First-principles data

crystal, system, functional, length of the breaking Si-H bond in the transition state [Å], "absolute value of the transition-state imaginary frequency, frozen slab [cm⁻¹]", net atomic Bader charges summed over the adsorbate in the transition state [e], zero-point energy correction to the forward activation energy [eV]
"Si3H8(ads) → SiH3SiHSiH3(ads) + H(ads) on Si-terminated CoSi2(111), iPr-amd-precovered at 1.3 nm⁻²", "1.49 nm² cell, iPr-amd: N,N'-diisopropylacetamidinate", rev-vdW-DF2, 1.65, 265, -0.21, -0.09
reaction SiH3Cl* → SiH2Cl* + H* on Si-terminated tetragonal MoSi2(112) precovered with 4.0 N(CH3)2 per nm², slab cell with a surface area of 1.24 nm², rev-vdW-DF2, 1.66, 201, -0.31, -0.09